ordered CdPbSe0.5Te1.5 [#38] | MACE-MPA-0 (machine-learned potential) (remark: without LO-TO splitting) | ω_max(Γ): 134 1/cm
Cu2In3Sn [#65] | PET-OMAD-S (machine-learned potential) (remark: without LO-TO splitting) | ω_max(Γ): 161 1/cm
ordered Cd0.4Hg0.4Zn0.2Te [#119] | AM05 (remark: without LO-TO splitting) | ω_max(Γ): 178 1/cm
YAg2Ga2 [#139] | DFT-HSE06 (remark: without LO-TO splitting) | ω_max(Γ): 189 1/cm
Ba2Fe2O5 [P4/mmm] | DFT-PBEsol (remark: not the ground state; doubtful; without LO-TO splitting) | ω_max(Γ): 518 1/cm
C22H18O2 [#2], at 2 GPa | rVV10 (remark: without LO-TO splitting) | ω_max(Γ): 3181 1/cm
HfCoIn5 [#123] | DFT-PBEsol (remark: without LO-TO splitting) | ω_max(Γ): 211 1/cm
CdAuF5 [P-1] | SevenNet-0 (machine-learned potential) (remark: without LO-TO splitting) | ω_max(Γ): 534 1/cm
SrAuSeF [#129] | DFT-PBEsol (remark: without LO-TO splitting) | ω_max(Γ): 279 1/cm
RbTlCu2H4 [F-43m] | PET-OMat-S (machine-learned potential) (remark: without LO-TO splitting) | ω_max(Γ): 1681 1/cm
Ga3AlBP5 [#160] | GFN1-xTB (tight binding) (remark: without LO-TO splitting) | ω_max(Γ): 650 1/cm
Ca2In3MnS8 [#166] | SevenNet-l3i5 (machine-learned potential) (remark: without LO-TO splitting) | ω_max(Γ): 345 1/cm
LiAgGa2Se4 [#82] | DFT-PBEsol (remark: without LO-TO splitting) | ω_max(Γ): 338 1/cm
HgZn2S2Se [#156] | DFT (LDA) (remark: without LO-TO splitting) | ω_max(Γ): 326 1/cm
C28H16N2 [#15], at 6 GPa | rVV10 (remark: without LO-TO splitting) | ω_max(Γ): 3213 1/cm
ordered In0.25Ga0.75Ni [#166] | MACE-MPA-0 (machine-learned potential) (remark: without LO-TO splitting) | ω_max(Γ): 226 1/cm
NbW6 [#12] | GFN1-xTB (tight binding) (remark: without LO-TO splitting) | ω_max(Γ): 256 1/cm
MgPdO3 [#194] | DFT-PBEsol (remark: without LO-TO splitting) | ω_max(Γ): 774 1/cm
YSn2N3 [#139] | PET-OMAD-S (machine-learned potential) (remark: without LO-TO splitting) | ω_max(Γ): 394 1/cm
Cd6Zn [#148] | DFT-HSE06 (remark: without LO-TO splitting) | ω_max(Γ): 147 1/cm
Ge4SeTe3 [Cm] | SG4 (remark: without LO-TO splitting) | ω_max(Γ): 180 1/cm
UHg2 [P6/mmm] | DFT-r2SCAN (remark: doubtful; without LO-TO splitting) | ω_max(Γ): 113 1/cm
C4H12AuN2O6 [#15] | rVV10 (remark: without LO-TO splitting) | ω_max(Γ): 3316 1/cm
CuO2 (copper dioxide) [#166] | r2SCAN+D3(BJ) (remark: without LO-TO splitting) | ω_max(Γ): 506 1/cm
PbZn7O8 [P3m1] | MACE-MPA-0+D3(BJ) (machine-learned potential) (remark: without LO-TO splitting) | ω_max(Γ): 502 1/cm
Be4CdTe5 [#119] | PET-OMat-S+D3(BJ) (machine-learned potential) (remark: without LO-TO splitting) | ω_max(Γ): 528 1/cm
Ag5Au2 [#139] | MACE-MPA-0 (machine-learned potential) (remark: without LO-TO splitting) | ω_max(Γ): 142 1/cm
ErPdAs [F-43m] | PET-OMat-S (machine-learned potential) (remark: without LO-TO splitting) | ω_max(Γ): 153 1/cm
Sc5SiTe4 [#87] | DFT-PBEsol (remark: without LO-TO splitting) | ω_max(Γ): 367 1/cm
CaPdRuGe2 [#119] | MACE-MPA-0 (machine-learned potential) (remark: without LO-TO splitting) | ω_max(Γ): 222 1/cm
Ag9Au [P4/m] | SevenNet-0 (machine-learned potential) (remark: without LO-TO splitting) | ω_max(Γ): 144 1/cm
Mn2Fe3Co2 [Cm] | PET-OMat-S (machine-learned potential) (remark: without LO-TO splitting) | ω_max(Γ): 301 1/cm